| Crystal | Symmetry | Case | Functional | Vacuum work function [eV] |
|---|---|---|---|---|
| hexagonal Hf₃Ta₂Ge₃ | P6₃/mcm, no. 193 | (101̄2) surface plane | r2SCAN+rVV10 | 4.2 |
| tetragonal BiCuOTe | P4/nmm, no. 129 | (101) surface plane | r²SCAN | 3.6 |
| TiMo3 | Immm | (103) surface | r²SCAN | 3.8 |
| monoclinic Y₂Ga₇ | C2/m, no. 12 | (401̄) surface plane | r²SCAN | 4.1 |
| ZrFe6Ga6 | Immm | (011) surface | r²SCAN | 4.2 |
| orthorhombic Ti₃ZnB₄ | Pmmm, no. 47 | (001) surface plane | r²SCAN | 4.2 |
| rhombohedral Y₂N | R3̄m, no. 166 | (101̄7) surface plane | r²SCAN | 3.0 |
| tetragonal UNiAs₂ | P4/nmm, no. 129 | (103) surface plane | r²SCAN | 4.0 |
| tetragonal BaIrGa₆ | P4/mmm, no. 123 | (201) surface plane | r²SCAN | 3.5 |
| orthorhombic WFeB | Pnma, no. 62 | (112) surface plane | r²SCAN | 4.7 |
| SrCd2Ga2 | I4/mmm | (101) surface | r²SCAN | 3.1 |
| hexagonal LaTiGe₃ | P6₃/mmc, no. 194 | (112̄0) surface plane | r²SCAN | 4.2 |
| orthorhombic YTaN₂ | Pnma, no. 62 | (014) surface plane | r²SCAN | 3.5 |
| Fe3Al | Fm-3m | (311) surface | r²SCAN | 4.0 |
| orthorhombic CaBi₂ | Cmcm, no. 63 | (021) surface plane | r2SCAN+rVV10 | 4.2 |
| TiW4 | C2/m | (40-1) surface | r²SCAN | 4.8 |
| CrTiN2 | R-3m | (10-17) surface | r²SCAN | 3.5 |
| monoclinic Ti₅Te₈ | C2/m, no. 12 | (312̄) surface plane | r²SCAN | 4.4 |
| orthorhombic La₃Ga₈ | Immm, no. 71 | (010) surface plane | r²SCAN | 3.6 |
| LiCu4 | I4/m | (001) surface | r²SCAN | 4.0 |
| tetragonal Nb₂Mo | I4/mmm, no. 139 | (116) surface plane | r²SCAN | 3.8 |
| D03 Fe₃Ge | - | (311) surface plane | r²SCAN | 4.4 |
| orthorhombic Ta₄Mo₃Fe | Pmmm, no. 47 | (111) surface plane | r²SCAN | 4.3 |
| PrPd2As2 | I4/mmm | (116) surface | GGA-PBEsol | 3.8 |